Computed values

With ωB97M-V/SMD//B3LYP-D4 with no outer waters, we obtain for aqueous [Ru(OH)3(H2O)3]⁺ (octahedral, triplet) an IAO net charge q(Ru) of 1.66 e, an average H2O ligand charge (IAO) of 0.18 e, an IAO group charge averaged over the hydroxide ligands of -0.41 e, a q_IAO(most positive H) of 0.447 e and a Ru atomic spin density of 1.59. With ωB97M-V//ωB97X-D3(BJ), we obtain for the gas-phase dissociation AsHPh⁺ → AsH + Ph⁺ (remark: not checked against measurements) a dissociation energy at 0 K of 3.58 eV. Calculations on an N dangling bond (backed by three Ga) with added H near the interface of Al2O3 on GaN(0001) (1.2 Å into the GaN from interface 2, the N face, (000-1), of GaN against Al2O3) with HSE06 (remark: one site in one model; a lower structure may be missing; not checked against measurements) yield a binding energy with respect to atomic H (positive = exothermic binding), q = 0 → 0 of 4.81 eV, a binding energy relative to an isolated H atom (positive if bound) with the Fermi level at the valence band maximum of GaN of 4.81 eV, a H removal energy referenced to the free atom at EF = (Ec + Ev)/2 of GaN (positive if bound) of 4.48 eV and a hydrogen binding energy referenced to the isolated atom in the n-type limit (Fermi energy at the CBM of GaN, positive if favorable) of 2.88 eV. Calculations on an O atom (bonded to 2 In and 1 Ga at 1.88 to 2.10 Å) in amorphous In-Ga-Zn oxide (In:Ga:Zn = 1:1:2) (defect-free, quenched sample 6) with LAK on r2SCAN geometries (remark: such values missed their lab check; a learned potential made the glass) yield a NQCC C_Q for ¹⁷O of 4.74 MHz. Calculations on an O atom (bonded to 5 Zn; 3.41 Å from the defect) at interstitial H (charge +1; as a hydroxyl; nearest metals Zn at 2.5 Å, In at 2.6 Å, Zn at 2.6 Å, Ga at 2.7 Å and Zn at 2.9 Å) in low-density amorphous structure of InGaZnO4 at 5.53 grams per cubic centimetre with r2SCAN (remark: such values missed their lab check; a learned potential made the glass; the structure isn't a minimum in HSE06; includes a lasting rearrangement of the glass) yield a NQCC C_Q for ¹⁷O of 2.30 MHz and an EFG tensor asymmetry of 0.39. With PBEsol + Boltzmann transport with a constant relaxation time, we obtain for Ba3Pb5 intermetallic (Cmcm) (r2SCAN structure, axes b < a < c) (remark: the same calculation in r2SCAN missed its lab check on Hall coefficients for a constant mean free path) an ordinary low-field Hall coefficient RH for B ∥ a at 295 K (negative for electrons) of 9.37 ×10⁻¹⁰ m³/C, an ordinary RH (B ∥ b, B → 0, 295 K) of 11.3 ×10⁻¹⁰ m³/C, a low-field ordinary Hall coefficient RH at 295 K for B ∥ c of 0.236 ×10⁻¹⁰ m³/C and a direction-averaged ordinary low-field Hall coefficient RH at 295 K (negative for electrons) of 6.97 ×10⁻¹⁰ m³/C. Calculations on a surface Ni atom (bonded to 6 Al and 4 Ni, and to C of the adsorbate; level with the adsorbate-free surface's top heavy atom) beside intact adsorbed MgCp2 on bare NiAl(110) (coverage 1.08 per nm²) with r2SCAN on r2SCAN+rVV10 geometries (remark: partly dissociated, with a bond stretched by over 18%) yield a ground-state Bader charge of Ni of -1.27 e and a q_Bader(Ni) with the core hole (hole charge included) of -0.52 e. Calculations on SiBr2Cl2 adsorbed on Si-terminated NbSi2(10-12) with r2SCAN+rVV10//rev-vdW-DF2 (remark: the same calculation in rev-vdW-DF2 missed its lab check on binding energies) yield a free energy of adsorption with harmonic vibrational contributions at 200 °C and 10 Pa of 0.83 eV, a free energy of adsorption with harmonic vibrational contributions at 300 °C and 10 Pa of 1.09 eV and a free energy of adsorption with harmonic vibrational contributions at 400 °C and 10 Pa of 1.34 eV. With r2SCAN ΔSCF on r2SCAN+rVV10 geometries, we obtain for a Cl atom (in Cl3Hf; bonded to Hf; accepting an H bond from O; one of 3 alike) of the adsorbed product of the step O-H* + HfCl4 → O-HfCl3* + HCl on Si0.5Ge0.5(100), with OH on each dimer's Si and H on its Ge, on alternate sides of the row (coverage 0.82 per nm²) (remark: its lab check passed, but had no case like this; one random arrangement of the alloy; the product may have lower forms) a Cl 2p3/2 core-electron binding energy (CEBE) from the adsorbate-free substrate's vacuum level on a scale anchored to one measured line of 204.45 eV. With PBE0-D3(BJ)//ωB97X-D3(BJ), we obtain for the gas-phase dissociative ionization e⁻ + Mo(NtBu)F2 → Mo(NtBu)F + F⁺ + 2 e⁻ (remark: not checked against measurements) a thermochemical reaction threshold ΔE(0 K) of 22.64 eV. Calculations on Mg in place of one Sc atom 4.9 Å below the Al/Sc-terminated Al3Sc(111) surface with rev-vdW-DF2 yield a vertical position of Mg above the clean surface's outermost atoms of -4.88 Å, a Mg offset from the lattice site of 0.04 Å, a distance from the magnesium atom to its nearest aluminum neighbor of 2.89 Å, a Bader charge on Mg of 1.49 e and a greatest distance moved by a host atom of 0.03 Å. With PBEsol ΔSCF on r2SCAN+rVV10 geometries, we obtain for an O atom (in a molecule with no bond to the surface; bonded to H and C; accepting 2 H bonds from O, donating an H bond to O) of intact adsorbed iPrOH on α-cristobalite SiO2(101) surface with 4.9 single silanol groups per nm² (coverage 0.61 per nm²) (remark: its lab check passed, but had no case like this) an O 1s core-electron binding energy (CEBE) from the adsorbate-free substrate's vacuum level on a scale anchored to one measured line of 538.68 eV and a XPS chemical shift of O 1s from the substrate component of 0.74 eV.